First-principles data

Q: What does HSE give for the (H_i–V_Al) defect complex in rhombohedral perovskite AlLaO3 (remark: a level of v_Al–H_i may be missing)?
A: The pairing energy (E_F at the CBM, positive = bound) is -0.11 eV.